Calculated properties

compound, system, method, remark, log10 uptake rate on Ru(0001) minus log10 uptake rate on SiOCH at 250 °C
"Ru(0001) (bare) versus SiOCH, represented by methylated amorphous SiO2 with 2.8 Si–CH3 and 1.4 OH per nm²", "initial uptake of bis(ethylcyclopentadienyl)ruthenium after the inhibitor butylphosphonic acid (100 Pa; a layer with a one-molecule gap in each cell wherever it stays, which leaves SiOCH with none), precursor partial pressure 10 Pa", transition-state theory on optB88-vdW//r2SCAN+rVV10 (no better than guessing on published processes), "r2SCAN+rVV10 missed its lab check on sticking probabilities; first steps on ideal surfaces, not a film's selectivity; one patch of a glass that a learned potential made; the slab may have a lower form; this approach missed its lab check on selectivity; uptake on Ru(0001) is rough; uptake on SiOCH may be too high", -1.0